| Crystal | Space group | Case | Functional | Remark | Result |
|---|---|---|---|---|---|
| tetragonal copper gallium oxide | P4mm | - | LDA | - | density of electronic states g(E) within roughly 0.2 eV on either side of the Fermi level 0.349 states/eV per atom |
| La2Sc2SnSi | I4mm | - | RPBE+SOC | - | density of electronic states g(E) within roughly 0.2 eV on either side of the Fermi level 1.339 states/eV per atom |
| trigonal CHfMoN | P3m1 | (0001) biaxial strain, ε = -2% | LAK | - | density of electronic states g(E) within roughly 0.2 eV on either side of the Fermi level 0.349 states/eV per atom; average band velocity magnitude at EF 3.684 10⁵ m/s |
| TaWSe4 | P-6m2 | +1.5% biaxial strain in the (0001) plane, other dimensions held | r2SCAN | - | density of electronic states g(E) within roughly 0.2 eV on either side of the Fermi level 0.398 states/eV per atom |
| hcp Sc | P63/mmc | - | RPBE | doubtful | density of electronic states g(E) within roughly 0.2 eV on either side of the Fermi level 2.002 states/eV per atom; average band velocity magnitude at EF 2.281 10⁵ m/s |
| tetragonal Ag-Cu-In compound Ag2CuIn | P4/mmm | under 16 GPa | AM05 | - | density of electronic states g(E) within roughly 0.2 eV on either side of the Fermi level 0.263 states/eV per atom |
| VSnS4 | Cmmm | - | PBEsol | - | density of electronic states g(E) within roughly 0.2 eV on either side of the Fermi level 0.395 states/eV per atom; spin polarization P close to the Fermi level 64.12 %; largest on-site spin moment 1.099 μB |
| SrInAl2As | P3m1 | - | BLYP | - | density of electronic states g(E) within roughly 0.2 eV on either side of the Fermi level 0.443 states/eV per atom |
| hexagonal SnWTe4 (tin tungsten telluride) | P-6m2 | - | PBE+rVV10L | - | density of electronic states g(E) within roughly 0.2 eV on either side of the Fermi level 0.379 states/eV per atom |
| tetragonal Fe-Co-Ni compound Fe2CoNi2 | I4mm | uniaxially strained by -3.6% along [001] | PBEsol | doubtful | density of electronic states g(E) within roughly 0.2 eV on either side of the Fermi level 1.110 states/eV per atom; spin polarization P close to the Fermi level -47.35 %; strain energy 8.790 meV/atom |
| orthorhombic Ti-W-Al-Ni compound TiWAl2Ni2 | Imm2 | - | RPBE | - | density of electronic states g(E) within roughly 0.2 eV on either side of the Fermi level 0.966 states/eV per atom |
| rhombohedral PdPtSe2 (palladium platinum selenide) | R3m | with the lattice vectors of PdPtTe2 | LDA | - | density of electronic states g(E) within roughly 0.2 eV on either side of the Fermi level 0.591 states/eV per atom; average band velocity magnitude at EF 5.456 10⁵ m/s |
| tetragonal Pd-Co-Mn-Ni compound PdCo2MnNi4 | P-4m2 | - | r2SCAN | - | density of electronic states g(E) within roughly 0.2 eV on either side of the Fermi level 0.807 states/eV per atom; spin polarization P close to the Fermi level -64.96 %; largest on-site spin moment 3.517 μB |
| CuAl2-type NiZr2 | - | (001) biaxial strain, ε = +1% | PBEsol | - | density of electronic states g(E) within roughly 0.2 eV on either side of the Fermi level 1.126 states/eV per atom |
| hexagonal NbWS4 (niobium tungsten sulfide) | P-6m2 | (0001) biaxial strain, ε = +1.5% | r2SCAN+rVV10 | - | density of electronic states g(E) within roughly 0.2 eV on either side of the Fermi level 0.426 states/eV per atom |
| HfSi4C3Ge2 | R3m | - | rev-vdW-DF2 | - | density of electronic states g(E) within roughly 0.2 eV on either side of the Fermi level 0.267 states/eV per atom |
| tetragonal KCuVN2 (potassium copper vanadium nitride) | P-4m2 | - | PBEsol | - | density of electronic states g(E) within roughly 0.2 eV on either side of the Fermi level 0.398 states/eV per atom; spin polarization P close to the Fermi level 37.87 %; largest on-site spin moment 0.812 μB |
| rhombohedral Al-Pt compound Al3Pt2 | R-3m | with the lattice vectors of Al3Ni2 | PBE | doubtful | density of electronic states g(E) within roughly 0.2 eV on either side of the Fermi level 0.436 states/eV per atom |
| monoclinic CoMoGe2 (cobalt molybdenum germanide) | P21 | uniaxially strained by +1% along [010] | PBEsol | - | density of electronic states g(E) within roughly 0.2 eV on either side of the Fermi level 0.864 states/eV per atom; strain energy 0.922 meV/atom; uniaxial stress σ (positive in tension) 2.183 GPa |
| trigonal PtMoSe4 (platinum molybdenum selenide) | P3m1 | - | MS2 | doubtful | density of electronic states g(E) within roughly 0.2 eV on either side of the Fermi level 0.214 states/eV per atom |
| Ni3Cu5 | P2/m | +0.75% biaxial strain in the (010) plane | PBE | doubtful | density of electronic states g(E) within roughly 0.2 eV on either side of the Fermi level 0.859 states/eV per atom |
| Fe3AlB | Pm-3m | on the lattice of Ti3AlB | MS2 | - | density of electronic states g(E) within roughly 0.2 eV on either side of the Fermi level 1.138 states/eV per atom; spin polarization P close to the Fermi level -70.11 %; largest on-site spin moment 2.556 μB |
| orthorhombic Pt-Ga compound Pt5Ga3 | Cmmm | - | PBE | - | density of electronic states g(E) within roughly 0.2 eV on either side of the Fermi level 0.345 states/eV per atom |
| monoclinic SrZn2N2 (strontium zinc nitride) | P2/m | - | rev-vdW-DF2 | - | density of electronic states g(E) within roughly 0.2 eV on either side of the Fermi level 0.211 states/eV per atom |